| Compound | Symmetry | Theory | Remark | Alloy formation enthalpy from the Cm parent compounds In₄GaAs₂Sb₃ and Al₄GaAs₂Sb₃ [meV atom⁻¹] |
|---|---|---|---|---|
| monoclinic Al₃As₄Ga₂In₅Sb₆ | Pm | HSE06 | doubtful: it includes the strain energy of another functional's geometry | 4.031 |